Calculations on a surface W atom (bonded to 10 W, and to N and Hf of the adsorbate; 0.1 Å above the adsorbate-free surface's top heavy atom) beside the adsorbed product of the step Hf(NMe2)4 → Hf(NMe2)3* + NMe2* on clean W(110) (θ = 0.88 nm⁻²) with r2SCAN on r2SCAN+rVV10 geometries (remark: the product may have lower forms) yield a Bader charge of W (ground state) of 0.23 e and a Bader charge of W (with the core hole, counting its charge) of -0.36 e.
With r2SCAN, we obtain for the P-N pair (P_Se–N_Se) in 2H-tungsten diselenide (2H polytype, at the measured lattice, charge 0, atom: W with 1 N at 1.98 Å, 1 P at 2.43 Å and 4 Se at 2.55 to 2.58 Å, 2.0 Å from the defect) a Bader charge of W (ground state) of 1.31 e and a change in the Bader charge of W (from the perfect crystal) of 0.21 e.